compound & system & theory & remark & Mo 3d5/2 binding energy (referenced to the Fermi level, calibrated to one measured line) [eV] & molybdenum 3d5/2 core-electron binding energy shift (ΔCEBE) from the same level in the substrate [eV] & initial-state contribution to the substrate-referenced molybdenum 3d5/2 binding-energy shift [eV] & final-state component of the Mo 3d5/2 CLS (referenced to the substrate line) [eV] \\
\hline
Mo(110) (clean surface) & surface Mo atom (bonded to 10 Mo, and to Si of the adsorbate; 0.1 Å above the adsorbate-free surface's top heavy atom) beside the adsorbed product of the step SiH3* → SiH2* + H* (earlier: SiH4 dissociates at its bond to H), 0.89 nm⁻² coverage & r²SCAN ΔSCF on r²SCAN+rVV10 geometries & its lab check passed, but had no case like this; the product may have lower forms & 227.77 & -0.12 & 0.00 & -0.12 \\